DFT results

Mg₃Ir₂RhSn₃ intermetallic (space group P-62m), neutral Ir vacancy (VIr), 27-atom cell, chemical potentials of the pure elements by DFT (r2SCAN) -> defect formation energy 1.4 eV
Mn₄AuSiC₂ (space group P-6m2), neutral antisite Si on the Au sublattice (SiAu), 32-atom cell, chemical potentials of the pure elements by DFT (PBEsol) -> defect formation energy -0.3 eV
Ir₂Ga intermetallic (space group P2/m), neutral Ir vacancy (VIr) (next to 2 Ga and 10 Ir), in the gallium-rich limit, using a cell of 24 atoms by rev-vdW-DF2 (remark: doubtful: it includes the strain energy of another functional's geometry) -> defect formation energy 1.4 eV
bismuth niobium oxide Bi₃NbO₇ (space group C222₁), neutral antisite Bi on the Nb sublattice (BiNb), 44-atom cell, chemical potentials of the pure elements by SevenNet-l3i5 (machine-learned potential) -> defect formation energy 6.4 eV
In2Ga3AlAs6 (space group Pmm2), neutral In-on-Al antisite, 48-atom cell, from the pure elements by PBEsol+D3(BJ) (remark: doubtful: it includes the strain energy of another functional's geometry) -> defect formation energy 0.4 eV
In₅As₂Sb₃ (space group C2/m), neutral Sb vacancy (VSb) (site 1 of 2), 30-atom cell, chemical potentials of the pure elements by DFT (PBEsol) -> defect formation energy 0.2 eV
La₃Sn₄Bi intermetallic (space group I4/mcm), neutral Bi vacancy (VBi), 32-atom cell, chemical potentials of the pure elements by hybrid DFT (HSE06) (remark: doubtful: it includes the strain energy of another functional's geometry) -> defect formation energy 1.7 eV
gallium aluminum phosphide GaAl₇P₈ (space group P3m1), neutral P vacancy (VP) (site 2 of 8), 48-atom cell, chemical potentials of the pure elements by hybrid DFT (HSE06) (remark: doubtful: it includes the strain energy of another functional's geometry) -> defect formation energy 4.6 eV
calcium sulfide Ca₆S₅ (space group C2/m), neutral S vacancy (VS) (site 3 of 3), in the sulfur-rich limit, using a cell of 33 atoms by MACE-MPA-0 (machine-learned potential) -> defect formation energy 4.7 eV
Ge₃Si₁₁ (space group Cm), neutral antisite Si on the Ge sublattice (SiGe) (site 3 of 3), in the silicon-rich limit, using a cell of 28 atoms by hybrid DFT (HSE06) (remark: doubtful: it includes the strain energy of another functional's geometry) -> defect formation energy 0.0 eV
MgNi (space group P63/mmc), neutral C interstitial, 36-atom cell, Ni-rich by DFT-LDA (remark: doubtful: it includes the strain energy of another functional's geometry) -> defect formation energy 0.7 eV
TiCrCo₂ intermetallic (space group P4/mmm), neutral Cr vacancy (VCr), 32-atom cell, chemical potentials of the pure elements by DFT (PBEsol) -> defect formation energy 1.9 eV
Ga3Al3P4As2 (space group Cm), neutral Al vacancy (next to 4 P), 36-atom cell, from the pure elements by DFT (PBEsol) (remark: doubtful) -> defect formation energy 4.7 eV
indium gallium telluride InGa₂Te₃, neutral Te vacancy (VTe) (site 2 of 6) in a sheet, 36-atom cell, chemical potentials of the pure elements by DFT (PBEsol) -> defect formation energy 2.2 eV
Pd₈AuSn₂ intermetallic (space group Immm), neutral Pd vacancy (VPd) (next to 1 Au, 8 Pd and 3 Sn), 33-atom cell, chemical potentials of the pure elements by PET-MAD-S 1.6 (machine-learned potential) -> defect formation energy 1.1 eV
potassium sodium tantalum oxide KNaTa₂O₆ (space group Amm2), neutral antisite Na on the K sublattice (NaK), 40-atom cell, chemical potentials of the pure elements by DFT-LDA (remark: doubtful: it includes the strain energy of another functional's geometry) -> defect formation energy 0.6 eV
scandium niobium silicide ScNbSi (space group P4/nmm), neutral Nb vacancy (VNb), 24-atom cell, chemical potentials of the pure elements by BEEF-vdW (remark: doubtful: it includes the strain energy of another functional's geometry) -> defect formation energy 2.2 eV
CsNa₂SbSe₄ (space group I-42m), neutral Cs vacancy (VCs), 32-atom cell, chemical potentials of the pure elements by DFT-LDA (remark: doubtful: it includes the strain energy of another functional's geometry) -> defect formation energy 4.2 eV
Ba₅Sr₅Mg₂ intermetallic (space group C2/m), neutral Sr vacancy (VSr) (12-fold site), 36-atom cell, chemical potentials of the pure elements by DFT (PBEsol) -> defect formation energy 1.0 eV
tin zinc oxide SnZnO₂ (space group P-1), neutral Zn vacancy (VZn) (site 1 of 2), 32-atom cell, chemical potentials of the pure elements by DFT (PBEsol) -> defect formation energy 2.0 eV
CsGeO₆I (space group P312), neutral interstitial H atom (Hᵢ), 27-atom cell, chemical potentials of the pure elements by r2SCAN+D3(BJ)-ATM -> defect formation energy 0.0 eV
Mg₄LaCu intermetallic (space group P-62m), neutral Mg vacancy (VMg) (next to 2 Cu, 2 La and 8 Mg), 54-atom cell, chemical potentials of the pure elements by hybrid DFT (HSE06) (remark: doubtful: it includes the strain energy of another functional's geometry) -> defect formation energy 1.2 eV
CdSn7O8 (space group Pmm2), neutral H interstitial, 32-atom cell, from the pure elements by r2SCAN-L (remark: doubtful: it includes the strain energy of another functional's geometry) -> defect formation energy 0.1 eV
B₄P₂AsSb (space group P-4m2), neutral P vacancy (VP), 32-atom cell, chemical potentials of the pure elements by hybrid DFT (HSE06) (remark: doubtful: it includes the strain energy of another functional's geometry) -> defect formation energy 5.2 eV